{"formula": "Ga6As5Sb", "sg": "#115", "xc": "hybrid DFT (HSE06)", "remark": "doubtful: it includes the strain energy of another functional's geometry", "E_f [eV atom⁻¹]": -0.41}
{"formula": "SrPt2Zn3", "sg": "#191", "xc": "hybrid DFT (HSE06)", "E_f [eV atom⁻¹]": -0.69}
{"formula": "HfNbSi2As2", "sg": "P4mm", "xc": "r²SCAN+SOC", "E_f [eV atom⁻¹]": -0.70}
{"formula": "Mn3Sn", "sg": "#225", "xc": "hybrid DFT (HSE06)", "remark": "not the ground state", "E_f [eV atom⁻¹]": 0.14}
{"formula": "W2B", "sg": "#140", "xc": "TM", "E_f [eV atom⁻¹]": -0.32, "observed": "formation enthalpy -65.3 kJ/mol (tetragonal C16 CuAl2-type, 298 K)"}
{"formula": "ZrFeNiSi2", "sg": "#119", "xc": "DFT (PBEsol)", "E_f [eV atom⁻¹]": -0.82}
{"formula": "WNi3", "sg": "P63/mmc", "xc": "r²SCAN-L", "E_f [eV atom⁻¹]": -0.01}
{"formula": "Y2PdAl6", "sg": "P-3m1", "xc": "rSCAN", "remark": "doubtful: it includes the strain energy of another functional's geometry", "E_f [eV atom⁻¹]": -0.61}
{"formula": "MgAg2SiSe4", "sg": "#121", "xc": "DFT (PBEsol)", "E_f [eV atom⁻¹]": -0.47}
{"formula": "LaNiAgGa", "sg": "R3m", "xc": "rev-vdW-DF2", "remark": "doubtful: it includes the strain energy of another functional's geometry", "E_f [eV atom⁻¹]": -0.38}
{"formula": "Pb2In2O5", "sg": "#123", "xc": "DFT (PBEsol)", "E_f [eV atom⁻¹]": -1.19}
{"formula": "LiSrN", "sg": "P42/mmc", "xc": "DFT-LDA", "E_f [eV atom⁻¹]": -0.95}